* Ti2CN [R-3m, rhombohedral], (0001) in-plane biaxial strain of +2%: r²SCAN a 3.087 Å, lattice parameter c 14.73 Å, calculated density 4.990 g/cm^3, ⟨dNN⟩ 2.161 Å, minimum first-shell distance around Ti 2.158 Å, first-shell Ti bond distance (max.) 2.170 Å
* TiSn2S3Se3 [P3m1, trigonal], under uniaxial strain of -2.4% in the [1-100] direction: PBE+D3(BJ) a 3.601 Å, lattice parameter c 17.68 Å, calculated density 5.097 g/cm^3, strain averaged over the two transverse directions 0.639 %
* RbMnTiF7 [Cmcm]: PBE+U a 6.536 Å, unit-cell edge length b 10.94 Å, lattice parameter c 8.184 Å
* InGaS3 [P63/mmc]: PBE a 4.017 Å, lattice parameter c 15.61 Å, calculated density 4.273 g/cm^3, ⟨dNN⟩ 2.481 Å